DFT results

Calculations on Ca2SnO4 (calcium orthostannate) in Pbam, no. 55 with TASK yield a theoretical band gap of 4.66 eV. When it is measured, the band gap is 5.05 eV.
Calculations on defect chalcopyrite cadmium thiogallate(211) surface in I-4, no. 82 with r2SCAN+rVV10 yield a γ_surf of 0.72 J m⁻².